Calculated properties

| Compound | Symmetry | Case | Method | Remark | Result |
|---|---|---|---|---|---|
| LiBeAsO4 | R3 | - | hybrid DFT (HSE06) | - | calculated least direct gap 6.48 eV |
| MgMn2I6 | P-31m, #162 | - | r2SCAN+U+rVV10 | - | net magnetic moment 0.00 μB per atom |
| ordered MgSe0.8S0.2 | Immm, #71 | - | DFT (r2SCAN) | - | density 3.92 g/cm³; energy above competing phases 17 meV/atom; cohesive energy 3.66 eV/atom |
| beta′-Mg9Si5 | - | (0001) surface plane | DFT (r2SCAN) | - | surface energy 0.97 J/m² |
| FeSiB | C2/m, #12 | - | r2SCAN+DMFT at 600 K with a fixed double counting | - | magnetic ions' share of the states at the poorer edge of the gap by DMFT, taken as 0 if there is no gap or a wide band sets it 0.00 % |
| Hf2Ge | I4/mcm, #140 | - | DFT (r2SCAN) | - | volume 19.2 Å³ per atom |
| HfZr2C2 | C2/c, #15 | (10-1) surface plane | DFT (r2SCAN) | - | work function 3.23 eV |
| TiV2 | I4/mmm, #139 | - | DFT (r2SCAN) | - | volume 15.4 Å³ per atom |
| NaZn2InTe4 | I-42m, #121 | - | r2SCAN+rVV10 | - | shear modulus 11 GPa; Young's modulus 29 GPa |
| Zr4CuGe | P4/mcc, #124 | - | DFT (r2SCAN) | - | volume 19.7 Å³ per atom |
| Si3As4 | P-43m | - | r2SCAN+rVV10 | - | bulk modulus 68 GPa |
| LiCaSb | Pnma, #62 | (102) surface plane | r2SCAN+rVV10 | - | surface energy 0.84 J/m² |
| Sc3Rh2Si3 | Cmcm | - | r2SCAN, harmonic | - | lowest optical phonon at Γ (negative if imaginary) by r2SCAN 73 cm⁻¹; highest phonon at Γ without the LO shift by r2SCAN 410 cm⁻¹; lowest phonon among the waves that double the cell (negative if imaginary) by r2SCAN 47 cm⁻¹; most imaginary phonon (negative, or 0 if there is none) by r2SCAN 0 cm⁻¹; top of the phonon spectrum by r2SCAN 410 cm⁻¹; mean phonon frequency by r2SCAN 229 cm⁻¹ |
| Mn3Ga2Al | Cmmm, #65 | - | DFT (r2SCAN) | - | density 6.54 g/cm³; energy above competing phases 0 meV/atom; cohesive energy 3.43 eV/atom; states at Fermi level 0.34 per eV per atom |
| AcNiGa3 | I4mm, #107 | - | DFT (r2SCAN) | - | net magnetic moment 0.00 μB per atom |
| ScRuSi | P-62m, #189 | - | r2SCAN, quasi-harmonic to first order | - | mean linear thermal expansion at 300 K by r2SCAN 8.2 10⁻⁶/K; mean linear thermal expansion from 300 to 1000 K by r2SCAN 9.1 10⁻⁶/K; mean Grüneisen parameter at 300 K by r2SCAN 1.68; thermal pressure coefficient at 300 K by r2SCAN 4.00 MPa/K |
| Ta2WOs | Fm-3m | - | DFT (r2SCAN) | - | formation energy -0.35 eV per atom |
| half-Heusler ZrNiPb | - | - | DFT (r2SCAN) | - | volume 19.8 Å³ per atom |
| SrAu3Ga4 | P4/mmm, #123 | (112) surface plane | DFT (r2SCAN) | - | work function 4.01 eV |
| Cu2HgSiSe2S2 | C2, #5 | - | r2SCAN+rVV10 | - | density 5.85 g/cm³; energy above competing phases 21 meV/atom; cohesive energy 3.59 eV/atom |
| PtIrO4 | Cmmm, #65 | - | DFT (r2SCAN) | - | volume 10.8 Å³ per atom |
| RbK2Ag3P2 | R-3m, #166 | - | r2SCAN+rVV10 | - | density 4.35 g/cm³; energy above competing phases -15 meV/atom; cohesive energy 2.81 eV/atom |
| HoVB4 | Pbam | (041) surface | DFT (r2SCAN) | - | surface energy 2.59 J/m² |
| ordered Ba1.5Sr0.5CaMoO6 | P-4m2, #115 | (112) surface plane | DFT (r2SCAN) | - | surface energy 1.05 J/m² |
| SiAs4Se8 | F-43m, #216 | (100) surface plane | r2SCAN+rVV10 | - | ionization potential 5.20 eV |
| YNiSn3 | Pbcm, #57 | (100) surface plane, spin polarisation off | DFT (r2SCAN) | - | surface energy 1.01 J/m² |
| Sc3ZrIr3 | R-3, #148 | spin polarisation off | DFT (r2SCAN) | - | volume 17.4 Å³ per atom |
| Ag2GeO3 | P212121 | - | r2SCAN+rVV10 | - | net magnetic moment 0.00 μB per atom |
| ZnInAlS4 | P3m1, #156 | spin polarisation off | DFT (r2SCAN) | - | shear modulus 24.9 GPa; Young's modulus 63.5 GPa |
| CoPSe | Pbca, #61 | - | DFT (r2SCAN) | - | volume 14.7 Å³ per atom |
| pyrochlore In2Ru2O7 | - | (211) surface plane | DFT (r2SCAN) | may be polar | surface energy 1.56 J/m² |
| ordered Mg0.5Hg0.5SnP2 | I-4, #82 | (103) surface plane | r2SCAN+rVV10 | may be polar | surface energy 0.85 J/m² |